Within r2SCAN with spin–orbit coupling, BiSrS2F [P4/nmm, #129] (remark: The undoped crystal's own electrons and holes change the coefficient by 10 μV/K or more up to 10¹⁸ per cm³ at 600 K and up to 10¹⁹ at 900 K, and the second set's often at heavier doping and lower temperature too. Those values, of which some even have their sign reversed, hang on the gap, and on giving electrons and holes the same relaxation time. r2SCAN usually makes a gap too narrow. HSE06 gives these bands a gap of 0.70 eV) is found to have an intrinsic Seebeck coefficient along the c axis at room temperature of 438 μV K⁻¹ and an intrinsic Seebeck coefficient along the c axis at 600 K of 327 μV K⁻¹.
ordered ZrSe0.5S1.5 [C2/m, #12] was studied in HSE06 with spin–orbit coupling, where its Seebeck coefficient along the maximum-conductivity direction at zero doping and T = 600 K equals 19 μV K⁻¹.
Ag3YTe3 [R-3, #148] was studied in r2SCAN with spin–orbit coupling, where its intrinsic Seebeck coefficient along the c axis at 600 K equals -166 μV K⁻¹.
Within r2SCAN with spin–orbit coupling, WY3B7 [Cmcm, #63] (remark: The undoped crystal's own electrons and holes change the coefficient by 10 μV/K or more up to 10²¹ per cm³ at 300 K, up to 10²¹ at 600 K and up to 10²¹ at 900 K, and the second set's often at heavier doping and lower temperature too. Those values, of which some even have their sign reversed, hang on the overlap, and on giving electrons and holes the same relaxation time. r2SCAN can close a real gap. HSE06 gives these bands no gap) is found to have an intrinsic Seebeck coefficient along the c axis at 600 K of -6 μV K⁻¹.
Within HSE06 with spin–orbit coupling, NiN2Se2 [C2/m, #12] is found to have an intrinsic thermopower along the second most conductive direction at room temperature of 51 μV K⁻¹.
Hg2CuBSe4 [I-4, #82] was studied in HSE06 with spin–orbit coupling, where its thermoelectric power of the undoped crystal parallel to the a axis at room temperature equals -870 μV K⁻¹, its thermoelectric power of the undoped crystal parallel to the a axis at 600 K equals -442 μV K⁻¹, its thermoelectric power of the undoped crystal parallel to the a axis at 900 K equals -298 μV K⁻¹, its intrinsic Seebeck coefficient along the c axis at room temperature equals -777 μV K⁻¹, its intrinsic Seebeck coefficient along the c axis at 600 K equals -369 μV K⁻¹ and its intrinsic Seebeck coefficient along the c axis at 900 K equals -230 μV K⁻¹.
Within HSE06 with spin–orbit coupling, MoTe4Br [P-1] is found to have a Seebeck coeff. (intrinsic, 3rd most conductive direction, 600 K) of 19 μV K⁻¹.
Within r2SCAN with spin–orbit coupling, foordite tin niobate is found to have a Seebeck coefficient along the maximum-conductivity direction at zero doping and T = 900 K of 841 μV K⁻¹, an intrinsic thermopower along the second most conductive direction at 900 K of 644 μV K⁻¹ and a Seebeck coeff. (intrinsic, 3rd most conductive direction, 900 K) of -320 μV K⁻¹.
Within r2SCAN with spin–orbit coupling, Bi3Te2S [P-3m1, #164] (remark: The undoped crystal's own electrons and holes change the coefficient by 10 μV/K or more up to 10¹⁹ per cm³ at 300 K, up to 10²⁰ at 600 K and up to 10²⁰ at 900 K, and the second set's often at heavier doping and lower temperature too. Those values hang on the gap, and on giving electrons and holes the same relaxation time. r2SCAN usually makes a gap too narrow. HSE06 gives these bands a gap of 0.04 eV) is found to have an undoped Seebeck coefficient at 900 K of 0 μV K⁻¹.
YAgSeS [P21] was studied in HSE06 with spin–orbit coupling, where its undoped Seebeck coefficient at 900 K equals -112 μV K⁻¹.
GaPt2Hf2Sb [I-42d, #122] was studied in HSE06 with spin–orbit coupling, where its undoped Seebeck coefficient at 600 K equals -1 μV K⁻¹.
Within HSE06 with spin–orbit coupling, AgBa2SbO6 [I4/m, #87] is found to have an undoped Seebeck coefficient at 900 K of -372 μV K⁻¹.